ordered NiSi0.25Ge0.75 (Pm) (+3% biaxial strain parallel to (100)) was studied in PBEsol, where its longest center-to-vertex distance in the Ge coordination polyhedron equals 2.833 Å and its strain component in the direction normal to (100) equals -2.995 %.
intermetallic CoAuSn8 (C222) (ε_[100] = -2%, uniaxial) was studied in PBEsol, where its density of states within about 0.2 eV of the Fermi energy equals 0.395 states/eV per atom, its E(ε) − E(0) equals 3.063 meV/atom and its uniaxial stress (tension positive) equals -2.103 GPa.
InGa2AlO6 (R3) (+2% uniaxial strain along [0001], other dimensions held) was studied in MACE-MPA-0 (machine-learned potential), where its E(ε) − E(0) equals 3.632 meV/atom and its uniaxial stress (tension positive) equals 5.568 GPa.
Within PBE+U, BiMn2VO7 (bismuth manganese vanadium oxide) (Cm) is found to have a calculated E_g of 1.02 eV.
WPCl (P-6m2) was studied in MACE-MPA-0 (machine-learned potential) (remark: doubtful: it includes the strain energy of another functional's geometry), where its enthalpy of formation equals -0.01 eV/atom.
Within LAK, BaHfO6SnSr (P4/n) (remark: doubtful: it includes the strain energy of another functional's geometry) is found to have an energy relative to the ordered I-4 structure of -3.058 meV/atom.
Sc2InY2N5 (scandium indium yttrium nitride) (R-3m) was studied in PET-OMat-S (machine-learned potential) (remark: without LO-TO splitting), where its highest phonon wavenumber at q = 0 (without LO–TO splitting) equals 584 cm-1.
Ta3VC4 (Pm-3m) was studied in rev-vdW-DF2, where its density of states within about 0.2 eV of the Fermi energy equals 0.439 states/eV per atom.
Within PBE, Mn2CoFeGe2 (manganese cobalt iron germanide) (P-6m2) is found to have a magnetic moment per atom of 0.97 Bohr magnetons per atom.
A free-standing 2D crystal of HfS5SeSn2 (biaxial in-plane strain ε = +1.5%) was studied in PBEsol (remark: doubtful), where its valence band maximum below the vacuum level equals 6.42 eV.
PbCaSn2O6 (lead calcium tin oxide) (I-42m) was studied in r²SCAN, where its calculated density equals 7.387 g/cm^3, its nearest-neighbor distance averaged over all atoms equals 2.154 Å, its unit-cell parameter a equals 5.631 Å, its c equals 8.234 Å and its mean distance between the tin site and the 6 closest atoms equals 2.057 Å.
PtPdNi2Si4 (platinum palladium nickel silicide) (Pm) was studied in r²SCAN, where its density of states within about 0.2 eV of the Fermi energy equals 0.240 states/eV per atom.
Cu2GeMn2Sb (Pmm2) (+1% biaxial strain parallel to (100)) was studied in PBEsol, where its density of states within about 0.2 eV of the Fermi energy equals 0.616 states/eV per atom, its electron spin polarization in an energy window around E_F equals -3.86 %, its largest local spin magnetic moment μ_spin equals 3.040 Bohr magnetons, its E(ε) − E(0) equals 1.501 meV/atom and its mean in-plane stress σ_∥ (positive = tensile) equals 1.744 GPa.
NaAu3S2 (sodium gold sulfide) (C2/m) was studied in PBE, where its mean distance between the sodium site and the 12 closest atoms equals 3.423 Å.
Within PET-MAD-S 1.6 (machine-learned potential), BaCd2S3 (barium cadmium sulfide) (Cmmm) (remark: without LO-TO splitting) is found to have a highest phonon wavenumber at q = 0 (without LO–TO splitting) of 286 cm-1.
SnGeSi2O8 (Pm) (-0.75% biaxial strain in the (100) plane) was studied in rigid-ion Morse (force field), where its V/N equals 9.4 Å^3/atom.
ordered Cd0.5Mg0.5S0.5Te0.5 (R3m) was studied in PBE, where its calculated density equals 4.170 g/cm^3, its nearest-neighbor distance averaged over all atoms equals 2.626 Å, its unit-cell parameter a equals 4.354 Å, its c equals 21.57 Å and its mean distance between the magnesium site and the 4 closest atoms equals 2.643 Å.
Within GFN1-xTB (tight binding), Ge4PbSi2Sn (I-4) (+2% biaxial strain parallel to (001)) is found to have a V/N of 26.5 Å^3/atom.
ZnO (zinc oxide) (F-43m) was studied in PBE, where its G_H equals 40.59 GPa, its E_VRH equals 110.3 GPa, its elastic constant C11 equals 157.2 GPa, its elastic constant C12 equals 116.8 GPa and its elastic constant C44 equals 64.63 GPa. In experiments on ZnO (P63mc), the Young's modulus is 125 GPa (polycrystal, 298 K). In experiments on ZnO (zincite, P63mc), the shear modulus is 44.2 GPa (polycrystal, 298 K, 99% dense, ultrasonic interferometry).
Within PBEsol, ILaS4Sc2 (P4/mmm) (ε_[100] = -3%, uniaxial) is found to have a V/N of 29.6 Å^3/atom.
SrPt2As2 (P4/nmm) (+3% biaxial strain in the (001) plane) was studied in LDA, where its density of states within about 0.2 eV of the Fermi energy equals 0.577 states/eV per atom.
Within MACE-MPA-0+D3(BJ) (machine-learned potential), La2ZnSnO6 (lanthanum zinc tin oxide) (P4/mmm) is found to have an enthalpy of formation of -2.60 eV/atom.
Within PBE, CdCoO2 (cadmium cobalt oxide) (P4/mmm) (remark: not the ground state) is found to have a V/N of 11.9 Å^3/atom.
GaAlNP (P3m1) was studied in r²SCAN, where its V/N equals 15.5 Å^3/atom.
ordered Ba0.5Ca0.5NbO3 (Fm-3m) (cell parameters taken from BaSrNb2O6) was studied in PBEsol, where its density of states within about 0.2 eV of the Fermi energy equals 0.255 states/eV per atom, its G_H equals 82.76 GPa, its E_VRH equals 215.3 GPa, its elastic constant C11 equals 349.6 GPa, its elastic constant C12 equals 95.37 GPa and its elastic constant C44 equals 61.68 GPa.
Within PBE, PbSeSn2Te2 (P-3m1) is found to have an enthalpy of formation of -0.37 eV/atom.
Within PBE, In3Na5O4 (Fmmm) is found to have a V/N of 17.9 Å^3/atom.
Within r²SCAN, CsRbZrCl6 (cesium rubidium zirconium chloride) (F-43m) is found to have a calculated lowest direct band-gap energy E_dir of 4.170 eV.
tetragonal GeS2 (I-42d) (-1% biaxial strain parallel to (110)) was studied in LDA, where its average electron effective mass equals 0.63 m_e.
Within PBEsol, LaLuFe2O6 (lanthanum lutetium iron oxide) (R32) is found to have a V/N of 10.7 Å^3/atom.
Ba2CaWO6 (barium calcium tungsten oxide) (I4/m) was studied in PBEsol, where its static dielectric constant equals 26.5.
ordered Mg2Ge0.5Si0.5O4 (P3m1) (ε_[0001] = +0.8%, uniaxial) was studied in r²SCAN, where its V/N equals 10.7 Å^3/atom.